Calculated properties

Compound, Case, Theory, Remark, Result
amorphous HfO₂ surface bearing 6.7 OH groups per nm², "reaction [C6H5N]H* + Hf(NEtMe)4 → [C6H5N]Hf(NEtMe)3* + HNEtMe (Hf(NEtMe)4 = tetrakis(ethylmethylamido)hafnium) at a full inhibitor layer of aniline (bound by aniline + OH* → C6H6N* + H2O; 4.2 per nm²), less one molecule per cell,, surface cell area 1.19 nm², p = 10 Pa", transition-state theory on rev-vdW-DF2//r²SCAN+rVV10, not checked against measurements; crowded by its periodic images; one patch of a glass that a learned potential made; with estimated vibrations, "log10 of the site-normalized net reaction rate in s⁻¹ at 150 °C, with competing channels neglected -8.3; log10 of the site-normalized net reaction rate in s⁻¹ at 250 °C, with competing channels neglected -7.5; log10 of the site-normalized net reaction rate in s⁻¹ at 350 °C, with competing channels neglected -6.9"
bare Cu(111), "reaction [C6H6N]* + RuCp2 → C5H5* + [C6H6N]Ru(C5H5) (RuCp2 = bis(cyclopentadienyl)ruthenium) at a full inhibitor layer of aniline (bound by aniline → C6H6N* + ½ H2; 5.4 per nm²), 1.48 nm² cell, gas at 10 Pa", transition-state theory on optB88-vdW//r²SCAN+rVV10, "not checked against measurements; a higher saddle may lie on the way; a surface atom is drawn up, over an unknown barrier; an inhibitor lifts off the surface, over an unknown barrier; from a constrained structure, not a true saddle; includes a rearrangement of the surface; the products lie above the transition state; the top may be a constrained point on the way into the layer; with estimated vibrations", "log10 of the site-normalized net reaction rate in s⁻¹ at 150 °C, with competing channels neglected -33.8; log10 of the site-normalized net reaction rate in s⁻¹ at 250 °C, with competing channels neglected -26.4; log10 of the site-normalized net reaction rate in s⁻¹ at 350 °C, with competing channels neglected -21.5"
amorphous Si₃N₄ functionalized with fluorine at 4.3 atoms/nm² and NH at 4.3 groups/nm², "reaction N-H* + RuO4 → N-RuO3(OH)*, surface cell area 1.16 nm², p = 10 Pa", transition-state theory on rev-vdW-DF2//r²SCAN+rVV10, "this method missed its lab check on sticking probabilities; a lower path may exist; a structure isn't fully relaxed; its edge-sharing tetrahedra may be unusually reactive; one patch of a glass that a learned potential made; the product can fall back, so it assumes a further step that takes 1 s; the slab has a lower form; with estimated vibrations", "log10 of the site-normalized net reaction rate in s⁻¹ at 150 °C, with competing channels neglected -22.0; log10 of the site-normalized net reaction rate in s⁻¹ at 250 °C, with competing channels neglected -20.3; log10 of the site-normalized net reaction rate in s⁻¹ at 350 °C, with competing channels neglected -19.2; log10 of the site-normalized net reaction rate in s⁻¹ at 450 °C, with competing channels neglected -18.3"
amorphous SiO₂ surface bearing 4.1 OH groups per nm², "reaction O-H* + APTES → O-Si(OEt)2(C3H8N)* + EtOH (APTES = (3-aminopropyl)triethoxysilane), surface cell area 1.45 nm², p = 10 Pa", transition-state theory on r²SCAN+rVV10, this method missed its lab check on sticking probabilities; a lower path may exist; one patch of a glass that a learned potential made; the slab has a lower form; with estimated vibrations, "log10 of the site-normalized net reaction rate in s⁻¹ at 150 °C, with competing channels neglected -1.1; log10 of the site-normalized net reaction rate in s⁻¹ at 250 °C, with competing channels neglected 0.1; log10 of the site-normalized net reaction rate in s⁻¹ at 350 °C, with competing channels neglected -0.7; log10 of the site-normalized net reaction rate in s⁻¹ at 450 °C, with competing channels neglected -1.2"
bare ruthenium(0001), "reaction Hf(NEtMe)4 → Hf(NEtMe)3* + NEtMe* (Hf(NEtMe)4 = tetrakis(ethylmethylamido)hafnium) at a full inhibitor layer of butylphosphonic acid (bound by BuPO3H2 → PC4H10O3* + ½ H2; 5.7 per nm²), less one molecule per cell,, surface cell area 1.57 nm², p = 10 Pa", transition-state theory on optB88-vdW//r²SCAN+rVV10, "not checked against measurements; a surface atom is drawn up, over an unknown barrier; from a constrained structure, not a true saddle; the final products' energy is unknown; the reference layer relaxed to a lower form; with estimated vibrations", "log10 of the site-normalized net reaction rate in s⁻¹ at 150 °C, with competing channels neglected -72.5; log10 of the site-normalized net reaction rate in s⁻¹ at 250 °C, with competing channels neglected -60.0; log10 of the site-normalized net reaction rate in s⁻¹ at 350 °C, with competing channels neglected -51.5"
bare tungsten(110), "reaction Mo(C6H6)2 → C12H11Mo* + H* (by C-H scission) at a full inhibitor layer of aniline (bound by aniline → C6H6N* + ½ H2; 2.0 per nm²), surface cell area 1.48 nm², p = 10 Pa", transition-state theory on r²SCAN+rVV10, not checked against measurements; a spectator ligand has slipped on or left its metal; a structure isn't fully relaxed; an unconfirmed saddle; assumes that the H is carried off; other bonds change too; with estimated vibrations, "log10 of the site-normalized net reaction rate in s⁻¹ at 150 °C, with competing channels neglected -1.5; log10 of the site-normalized net reaction rate in s⁻¹ at 250 °C, with competing channels neglected -1.4; log10 of the site-normalized net reaction rate in s⁻¹ at 350 °C, with competing channels neglected -1.2"
a-Al₂O₃ with 7.2 F/nm², "reaction MoO2Cl2 → MoO2Cl* + Cl* at a full inhibitor layer of aniline (bound by aniline → aniline*; 0.9 per nm²), surface cell area 1.11 nm², p = 10 Pa", transition-state theory on HSE06-D3(BJ)//r²SCAN+rVV10, "not checked against measurements; from a constrained structure, not a true saddle; in the adsorbed product the ligand only bridges to the surface; one patch of a glass that a learned potential made; the constraint may raise the top; the product can fall back, so it assumes a further step that takes 1 s; the slab has a lower form; with estimated vibrations", "log10 of the site-normalized net reaction rate in s⁻¹ at 250 °C, with competing channels neglected -7.0; log10 of the site-normalized net reaction rate in s⁻¹ at 400 °C, with competing channels neglected -8.4; log10 of the site-normalized net reaction rate in s⁻¹ at 550 °C, with competing channels neglected -9.3"
bare TiN(100), "reaction triazole → C2H2N3* + H* (by N-H scission, with the H going to the surface's N; triazole = 1,2,4-triazole), 1.16 nm² cell, gas at 10 Pa", transition-state theory on r²SCAN+rVV10, "this method missed its lab check on sticking probabilities; the product can fall back, so it assumes a further step that takes 1 s", "log10 of the site-normalized net reaction rate in s⁻¹ at 150 °C, with competing channels neglected 2.6; log10 of the site-normalized net reaction rate in s⁻¹ at 250 °C, with competing channels neglected -0.1; log10 of the site-normalized net reaction rate in s⁻¹ at 350 °C, with competing channels neglected -2.2; log10 of the site-normalized net reaction rate in s⁻¹ at 450 °C, with competing channels neglected -3.7"